B2 C1 Lu1 Ni2 (I4/mmm, #139) by Ziman's formula (on r²SCAN's electron-phonon coupling, with PBEsol's spin-orbit correction) => rise of the phonon-limited resistivity with temperature at 300 K 0.411 % per K
Cu2 Pt1 Sc3 (P-3m1, #164), spin-orbit: if heavy by Ziman's formula (on r²SCAN's electron-phonon coupling, with PBEsol's spin-orbit correction) => rise of the phonon-limited resistivity with temperature at 300 K 0.352 % per K
Ni3Sb (Pmmn) by Ziman's formula (on r²SCAN's electron-phonon coupling, with PBEsol's spin-orbit correction) => rise of the phonon-limited resistivity with temperature at 300 K 0.361 % per K
ordered Hf0.25Zr0.75N (P-3m1, #164), spin-orbit: if heavy by Ziman's formula (on r²SCAN's electron-phonon coupling, with PBEsol's spin-orbit correction) => rise of the phonon-limited resistivity with temperature at 300 K 0.457 % per K
In3 Nb12 Ta1 (Fm-3, #202), spin-orbit: if heavy by Ziman's formula (on r²SCAN's electron-phonon coupling, with PBEsol's spin-orbit correction) => rise of the phonon-limited resistivity with temperature at 300 K 0.356 % per K
Al1 W1 (P4/nmm, #129) by Ziman's formula (on r²SCAN's electron-phonon coupling, with PBEsol's spin-orbit correction) => rise of the phonon-limited resistivity with temperature at 300 K 0.382 % per K
ordered Hf0.5Ti0.5N (R-3m, #166) by Ziman's formula (on r²SCAN's electron-phonon coupling, with PBEsol's spin-orbit correction) => rise of the phonon-limited resistivity with temperature at 300 K 0.412 % per K
Ba1 O9 Ta7 (P4/mmm, #123) by Ziman's formula (on r²SCAN's electron-phonon coupling, with PBEsol's spin-orbit correction) => rise of the phonon-limited resistivity with temperature at 300 K 0.397 % per K